Relaxed structures from a DFT study of the P vacancy at the P core of the perfect 60° dislocation in InP (F-43m)

They can include metastable forms and reference structures, such as a clean host or a free molecule. Learned potentials proposed many of the starting structures, and made any amorphous part.

The defect in the dipole's cell (In288P287, charge +1), relaxed in r2SCAN:
575
Lattice="19.6787 -20.5315 -0.9592 23.5939 20.5315 0.4259 0 0 16.707" pbc="T T T"
P 25.762 -0.476 -0.307
P 23.935 -3.85 -0.017
In 19.053 -2.983 -0.009
In 26.348 -2.994 -0.022
P 21.711 -7.258 0.148
In 24.117 -6.411 0.118
P 16.709 -3.889 0.082
P 31.58 -3.573 0.11
P 21.502 -17.533 0.181
In 16.807 -16.683 0.244
In 23.95 -16.655 0.168
P 24.127 -14.089 0.211
In 19.341 -13.243 0.246
In 26.567 -13.246 0.229
P 26.637 -10.664 0.205
In 21.774 -9.818 0.205
In 29.076 -9.808 0.242
P 29.092 -7.195 0.164
In 16.903 -6.431 0.224
In 31.52 -6.231 0.211
P 16.947 -14.128 0.315
P 19.375 -10.685 0.258
In 14.615 -9.848 0.38
P 14.541 -7.315 0.398
In 34.209 -2.893 0.406
P 12.234 -10.705 0.516
In 12.024 -3.205 0.464
P 11.086 -0.728 0.534
In 9.822 -6.737 0.583
P 42.139 -0.47 0.558
In 37.483 0.436 0.596
P 7.393 -7.366 0.715
P 9.783 -4.258 0.663
P 35.009 -0.415 0.681
P 38.001 2.959 0.748
In 5.306 -2.964 0.858
In 33.447 4.067 0.928
In 35.853 7.308 0.871
P 5.758 -0.43 1.035
In 8.135 0.434 1.041
P 33.437 6.574 0.984
In 1.313 0.468 1.072
P 31.09 3.181 1.062
In 31.001 10.652 1.074
P 9.1 2.865 1.156
In 28.651 7.337 1.159
P 28.604 9.86 1.182
P 11.745 6.186 1.319
P 26.302 6.414 1.299
P 14.196 9.786 1.286
P 21.474 9.798 1.342
In 16.631 10.649 1.341
In 23.873 10.681 1.297
P 16.719 13.237 1.332
P 23.938 13.238 1.325
In 26.329 14.138 1.265
P 26.504 16.689 1.348
In 11.713 3.519 1.417
In 26.441 3.87 1.36
P 19.097 6.368 1.407
In 14.163 7.161 1.373
In 21.504 7.237 1.381
In 19.165 14.082 1.36
P 19.399 16.647 1.42
In 21.856 17.541 1.413
P 16.829 2.922 1.509
P 24.101 2.952 1.486
In 19.243 3.806 1.516
P 29.323 -0.421 1.736
In 24.527 0.422 1.745
P 14.863 -0.551 1.821
P 22.162 -0.468 1.777
In 17.241 0.384 1.766
In 22.664 -2.994 2.047
In 31.426 0.86 2.025
P 20.279 -3.852 2.096
P 27.683 -3.805 2.1
In 15.491 -3.049 2.146
In 30.124 -2.896 2.137
P 25.373 -7.243 2.219
In 20.486 -6.404 2.231
In 27.798 -6.384 2.235
P 17.932 -17.57 2.326
In 20.348 -16.658 2.281
P 20.517 -14.101 2.331
In 22.932 -13.23 2.303
P 22.987 -10.665 2.296
P 30.273 -10.732 2.346
In 25.408 -9.816 2.288
P 18.106 -7.273 2.313
P 32.73 -7.172 2.322
In 15.803 -13.235 2.415
In 18.186 -9.822 2.352
P 15.804 -10.696 2.454
In 13.351 -6.492 2.505
In 35.203 -6.395 2.456
P 13.202 -3.971 2.537
P 35.395 -3.814 2.502
P 9.827 -0.739 2.535
In 11.043 -9.904 2.629
In 37.913 -2.994 2.554
P 11.004 -7.392 2.696
In 8.847 -3.141 2.704
P 38.573 -0.487 2.68
In 41.025 0.431 2.656
In 6.307 -6.424 2.815
In 34.057 0.682 2.81
P 6.441 -3.881 2.889
In 36.949 3.924 2.851
P 37.01 6.452 2.943
P 34.557 3.166 2.994
In 32.255 7.379 3.09
P 2.426 -0.427 3.172
In 4.876 0.485 3.221
P 5.448 3.006 3.224
In 7.949 3.821 3.241
In 29.913 4.05 3.162
P 29.866 6.559 3.236
P 32.215 9.893 3.153
P 8.087 6.395 3.284
In 27.452 10.734 3.285
P 27.502 13.275 3.332
In 10.557 7.181 3.368
In 25.114 7.284 3.392
P 17.842 9.768 3.431
P 25.074 9.835 3.375
In 20.263 10.644 3.43
In 13.003 10.734 3.352
P 20.355 13.215 3.443
In 22.771 14.103 3.423
P 13.045 2.558 3.521
P 27.644 3.011 3.455
P 15.41 6.261 3.465
P 22.735 6.396 3.468
In 17.832 7.181 3.484
P 23.005 16.663 3.495
In 25.423 17.584 3.463
P 20.517 2.962 3.614
In 15.467 3.635 3.572
In 22.897 3.841 3.562
In 20.932 0.423 3.836
In 28.079 0.501 3.785
P 18.56 -0.459 3.866
P 25.762 -0.471 3.868
In 13.411 -0.129 3.941
P 23.935 -3.846 4.159
In 19.045 -2.984 4.168
In 26.348 -2.989 4.154
P 21.71 -7.254 4.326
P 29.091 -7.193 4.34
In 24.116 -6.407 4.296
P 16.697 -3.871 4.275
P 31.578 -3.571 4.286
P 21.507 -17.529 4.367
In 16.804 -16.678 4.424
In 23.957 -16.645 4.359
P 24.129 -14.083 4.394
In 26.574 -13.252 4.413
In 19.34 -13.237 4.425
P 19.375 -10.681 4.436
P 26.639 -10.668 4.385
In 21.774 -9.814 4.384
In 29.075 -9.805 4.419
In 16.906 -6.409 4.402
In 31.519 -6.229 4.386
P 16.946 -14.124 4.494
In 14.625 -9.85 4.557
P 14.554 -7.322 4.57
In 34.208 -2.892 4.583
In 12.186 -2.698 4.56
P 12.244 -10.706 4.692
P 42.147 -0.464 4.743
In 9.879 -6.415 4.767
P 9.925 -3.871 4.848
In 37.479 0.438 4.775
P 7.476 -7.24 4.893
P 35.007 -0.414 4.858
P 38 2.96 4.927
In 5.436 -2.921 5
In 8.958 0.364 5.012
In 35.854 7.308 5.047
P 6.299 -0.457 5.13
In 33.446 4.069 5.104
P 31.089 3.185 5.238
P 33.438 6.576 5.16
In 1.323 0.467 5.27
P 9.263 2.917 5.292
In 28.673 7.383 5.337
In 31.047 10.757 5.251
P 28.651 9.915 5.36
In 26.364 14.16 5.432
In 11.827 3.633 5.507
In 26.453 3.892 5.537
P 11.783 6.258 5.468
P 26.324 6.44 5.475
In 14.2 7.202 5.525
P 14.211 9.816 5.453
P 21.489 9.818 5.516
In 16.646 10.667 5.511
In 23.889 10.699 5.468
P 16.728 13.251 5.506
P 23.967 13.257 5.496
In 19.175 14.091 5.535
P 26.607 16.712 5.506
P 19.116 6.396 5.579
In 21.521 7.258 5.552
P 19.408 16.654 5.597
In 21.866 17.546 5.593
P 16.87 2.954 5.681
P 24.113 2.967 5.663
In 19.274 3.838 5.679
P 29.318 -0.419 5.914
In 17.376 0.436 5.95
In 24.537 0.435 5.925
P 15.062 -0.529 5.954
P 22.173 -0.455 5.963
In 22.669 -2.984 6.224
In 31.422 0.863 6.2
P 20.285 -3.845 6.271
P 27.681 -3.803 6.278
In 30.123 -2.894 6.314
P 25.373 -7.242 6.396
In 20.488 -6.397 6.41
In 27.797 -6.382 6.413
In 15.526 -3.018 6.392
P 17.932 -17.564 6.505
In 20.347 -16.651 6.458
P 20.517 -14.094 6.51
In 22.932 -13.226 6.484
P 22.987 -10.662 6.475
P 30.279 -10.729 6.519
In 18.187 -9.816 6.528
In 25.41 -9.816 6.466
P 18.107 -7.268 6.489
P 32.733 -7.167 6.497
In 15.802 -13.231 6.593
P 15.807 -10.694 6.635
In 13.361 -6.447 6.65
In 35.206 -6.39 6.632
P 13.206 -3.929 6.602
P 35.397 -3.811 6.677
In 37.915 -2.992 6.729
In 11.039 -9.857 6.772
P 11.002 -7.338 6.829
In 41.024 0.435 6.835
P 38.573 -0.484 6.857
In 6.299 -6.415 6.998
In 8.809 -3.12 7
In 34.051 0.684 6.985
In 36.947 3.927 7.028
P 6.412 -3.876 7.098
P 37.01 6.454 7.118
P 34.556 3.167 7.169
P 9.662 -0.689 7.282
P 2.581 -0.433 7.285
In 5.109 0.432 7.263
In 29.915 4.058 7.337
In 32.258 7.396 7.259
P 32.218 9.913 7.323
P 5.507 2.984 7.374
In 8.008 3.768 7.404
P 8.114 6.36 7.445
P 29.87 6.569 7.412
In 10.57 7.185 7.541
P 25.076 9.84 7.55
In 13.007 10.74 7.526
In 27.454 10.739 7.458
P 27.498 13.279 7.511
P 13.166 2.865 7.648
P 27.646 3.017 7.632
P 15.462 6.382 7.638
P 22.738 6.404 7.643
In 25.118 7.29 7.566
P 17.869 9.819 7.607
In 20.29 10.674 7.606
P 20.377 13.239 7.617
In 22.796 14.12 7.592
In 25.483 17.595 7.604
In 15.583 3.802 7.736
In 22.9 3.85 7.738
In 17.885 7.245 7.661
P 23.05 16.677 7.656
P 20.521 2.972 7.79
In 13.687 0.319 7.89
In 20.96 0.437 8.036
In 28.079 0.505 7.965
P 25.761 -0.466 8.053
P 18.597 -0.449 8.075
P 23.934 -3.841 8.338
In 26.348 -2.986 8.333
In 19.075 -2.974 8.353
P 21.53 -17.537 8.524
In 23.986 -16.673 8.51
P 21.709 -7.248 8.505
P 29.092 -7.195 8.516
In 24.117 -6.402 8.473
P 16.735 -3.885 8.473
P 31.578 -3.571 8.461
P 11.462 -0.683 8.549
In 16.802 -16.672 8.599
P 24.142 -14.103 8.557
In 26.588 -13.272 8.572
In 19.337 -13.23 8.602
P 19.373 -10.674 8.615
P 26.645 -10.682 8.554
In 21.773 -9.808 8.561
In 29.079 -9.809 8.595
In 16.911 -6.425 8.586
In 31.52 -6.229 8.563
P 16.944 -14.118 8.673
In 14.617 -9.835 8.726
P 14.545 -7.303 8.731
In 12.101 -3.14 8.748
P 12.232 -10.684 8.842
In 34.206 -2.893 8.758
P 42.199 -0.464 8.889
In 37.47 0.439 8.947
In 9.817 -6.586 8.95
P 35 -0.413 9.033
P 7.407 -7.315 9.075
P 9.799 -4.092 9.077
P 38 2.96 9.101
In 5.385 -2.931 9.215
In 35.849 7.326 9.212
In 33.446 4.074 9.277
P 33.437 6.582 9.33
P 6.16 -0.461 9.406
In 8.706 0.416 9.412
In 1.403 0.453 9.377
P 31.09 3.184 9.412
In 31.013 10.698 9.43
P 9.254 2.929 9.518
In 28.658 7.358 9.515
P 28.618 9.883 9.538
P 14.214 9.835 9.633
In 23.889 10.697 9.646
In 26.354 14.155 9.613
In 11.825 3.646 9.694
In 26.445 3.882 9.715
P 11.784 6.275 9.651
P 26.31 6.427 9.653
In 14.2 7.226 9.707
In 21.525 7.257 9.731
P 21.491 9.818 9.694
In 16.652 10.68 9.689
P 16.734 13.263 9.682
P 23.96 13.254 9.674
In 19.182 14.098 9.708
P 26.57 16.706 9.694
In 21.887 17.551 9.748
P 24.104 2.961 9.842
P 19.121 6.398 9.759
P 19.423 16.661 9.765
P 16.869 2.967 9.86
In 19.276 3.836 9.861
P 14.958 -0.522 10.061
P 29.322 -0.419 10.091
In 17.307 0.427 10.106
In 24.534 0.431 10.115
P 22.169 -0.458 10.165
In 22.672 -2.986 10.41
In 31.424 0.864 10.382
P 20.287 -3.844 10.464
P 27.684 -3.805 10.455
In 15.511 -3.011 10.53
In 30.126 -2.895 10.492
In 20.355 -16.66 10.614
In 22.937 -13.232 10.642
P 22.99 -10.666 10.643
In 25.413 -9.82 10.633
P 25.376 -7.245 10.568
In 20.486 -6.397 10.592
In 27.8 -6.385 10.589
P 17.938 -17.569 10.67
P 20.521 -14.101 10.676
P 30.279 -10.727 10.701
In 18.183 -9.816 10.711
P 18.105 -7.267 10.68
P 32.733 -7.164 10.675
In 15.799 -13.223 10.77
P 15.798 -10.682 10.809
In 13.363 -6.497 10.843
In 35.207 -6.388 10.809
P 13.225 -3.978 10.846
P 35.4 -3.809 10.851
In 37.92 -2.992 10.896
In 11.041 -9.902 10.955
P 11.005 -7.392 11.016
P 38.58 -0.484 11.018
In 41.034 0.431 10.972
In 6.278 -6.441 11.184
In 8.771 -3.161 11.204
In 34.056 0.685 11.164
In 36.948 3.929 11.198
P 6.374 -3.904 11.298
P 34.557 3.169 11.342
P 37.008 6.457 11.281
In 32.254 7.376 11.437
P 2.497 -0.434 11.484
In 4.978 0.45 11.48
In 29.912 4.047 11.514
P 32.213 9.889 11.5
P 9.541 -0.721 11.598
P 5.489 2.988 11.562
In 7.991 3.796 11.6
P 8.107 6.378 11.634
P 29.864 6.556 11.589
In 27.441 10.724 11.64
In 10.569 7.187 11.726
In 25.109 7.278 11.747
P 25.063 9.828 11.73
In 13.006 10.744 11.709
P 27.477 13.263 11.694
P 13.142 2.858 11.829
P 27.642 3.008 11.809
P 15.452 6.378 11.815
P 22.729 6.392 11.824
In 17.877 7.239 11.837
P 17.862 9.813 11.784
In 20.283 10.668 11.783
P 20.366 13.233 11.794
In 22.783 14.113 11.769
P 23.02 16.67 11.835
In 25.442 17.588 11.791
In 15.561 3.797 11.912
In 22.891 3.837 11.919
In 13.589 0.3 12.023
P 20.508 2.965 11.975
In 28.08 0.499 12.143
P 25.764 -0.473 12.233
In 20.902 0.425 12.216
P 18.515 -0.448 12.256
P 23.94 -3.849 12.516
In 19.048 -2.969 12.53
In 26.352 -2.992 12.511
In 24.119 -6.411 12.648
P 16.697 -3.86 12.646
P 31.582 -3.572 12.639
P 21.51 -17.534 12.698
In 23.96 -16.645 12.678
P 24.131 -14.083 12.732
In 26.575 -13.248 12.748
P 26.641 -10.666 12.731
In 21.776 -9.82 12.733
P 21.713 -7.258 12.679
P 29.094 -7.197 12.695
In 31.522 -6.23 12.743
In 16.807 -16.681 12.769
P 16.945 -14.125 12.843
In 19.342 -13.244 12.773
P 19.376 -10.687 12.788
In 29.08 -9.811 12.777
In 16.896 -6.408 12.766
P 11.4 -0.67 12.784
In 14.619 -9.843 12.915
P 14.539 -7.308 12.935
In 12.051 -3.116 12.939
In 34.213 -2.892 12.935
P 12.244 -10.719 13.02
In 9.81 -6.63 13.125
P 42.13 -0.469 13.063
In 37.49 0.438 13.119
P 35.016 -0.414 13.207
P 7.398 -7.342 13.253
P 9.785 -4.139 13.259
P 38 2.963 13.274
In 5.336 -2.939 13.399
In 35.856 7.297 13.389
In 1.297 0.468 13.546
In 33.446 4.064 13.455
P 33.438 6.57 13.508
P 6.043 -0.455 13.613
P 31.09 3.175 13.587
In 31.008 10.673 13.607
In 8.574 0.405 13.653
P 9.201 2.909 13.716
In 28.652 7.344 13.692
P 28.61 9.869 13.715
P 11.77 6.242 13.836
P 26.303 6.416 13.831
P 14.205 9.818 13.813
In 23.874 10.685 13.824
In 26.333 14.142 13.793
In 11.773 3.6 13.876
In 26.44 3.872 13.892
P 19.102 6.378 13.937
In 14.184 7.204 13.888
In 21.508 7.242 13.91
P 21.476 9.803 13.871
In 16.642 10.667 13.868
P 23.941 13.242 13.854
P 16.724 13.251 13.861
In 19.171 14.089 13.886
P 19.4 16.652 13.943
P 26.53 16.693 13.877
In 21.857 17.542 13.927
P 16.832 2.948 14.041
P 24.099 2.953 14.02
In 19.248 3.814 14.044
P 14.8 -0.514 14.308
P 22.153 -0.467 14.326
P 29.325 -0.424 14.267
In 17.203 0.4 14.304
In 24.52 0.423 14.284
P 20.281 -3.852 14.626
P 27.686 -3.807 14.632
In 22.665 -2.994 14.58
In 31.431 0.854 14.55
P 25.375 -7.244 14.747
In 15.488 -2.984 14.717
In 30.127 -2.898 14.668
P 17.933 -17.572 14.85
In 20.35 -16.664 14.798
In 22.933 -13.233 14.827
P 22.988 -10.668 14.823
In 25.409 -9.817 14.814
P 18.106 -7.277 14.841
In 20.487 -6.405 14.762
In 27.8 -6.385 14.765
P 20.519 -14.105 14.857
In 15.802 -13.236 14.945
P 30.276 -10.746 14.882
In 18.186 -9.826 14.881
P 32.73 -7.176 14.855
P 15.802 -10.696 14.989
In 13.344 -6.478 15.038
In 35.202 -6.397 14.989
P 13.194 -3.941 15.036
P 35.395 -3.815 15.031
In 11.051 -9.945 15.127
In 37.914 -2.995 15.081
P 11.015 -7.44 15.177
P 38.575 -0.487 15.205
In 41.028 0.429 15.174
In 34.063 0.682 15.338
In 6.265 -6.469 15.357
In 8.731 -3.227 15.372
In 36.949 3.925 15.38
P 6.333 -3.933 15.467
P 34.557 3.167 15.522
P 37.007 6.453 15.471
P 2.369 -0.429 15.649
In 4.793 0.499 15.603
In 32.253 7.363 15.614
P 5.445 3.004 15.732
In 29.913 4.038 15.69
P 32.214 9.875 15.676
P 9.342 -0.764 15.841
In 7.945 3.828 15.773
P 8.086 6.399 15.808
P 29.863 6.546 15.765
In 27.43 10.711 15.815
In 10.56 7.161 15.912
In 25.1 7.269 15.923
P 25.053 9.818 15.907
In 13.001 10.728 15.891
P 27.462 13.249 15.87
P 13.075 2.819 16.05
P 27.642 3.003 15.985
P 15.427 6.343 15.998
P 22.72 6.383 16.001
In 17.856 7.213 16.017
P 17.848 9.791 15.962
In 20.27 10.652 15.962
P 20.352 13.219 15.973
In 22.768 14.102 15.95
P 22.989 16.66 16.015
In 25.403 17.58 15.97
In 15.528 3.759 16.103
In 22.881 3.829 16.096
P 20.497 2.954 16.151
In 28.079 0.495 16.315
P 18.509 -0.467 16.409
In 13.58 0.315 16.432
In 20.892 0.415 16.376
